Calculated properties

| formula | symmetry | system | experimental value | theory | work function [eV] |
|---|---|---|---|---|---|
| δ-WN | - | (11-20) surface, 7.2 Å slab | WN (phase not stated): work function = 5 eV (capacitor top electrode material) | DFT (LDA) | 4.85 |
| MoW | Pmmm | (001) surface, 15.6 Å slab | - | DFT-PBEsol | 4.74 |